otherwise H-terminated Ge(110), gain peak (mostly the As-H stretch of AsH2 bonded to Ge) in the infrared difference spectrum (after less before, reacting groups only, field normal to the surface, 20 cm-1 line width) of the step AsH3(g) → AsH2* + H* (at two bonded surface atoms (bare Ge and bare Ge)), A_cell = 1.4 nm² | r²SCAN+rVV10 (remark: not checked against measurements; this method's intensities are noisy on Si and Ge, and weak ones by twofold or more; the product may have lower forms) | infrared intensity per cell of a single line as high as the gain peak: 2.2 km/mol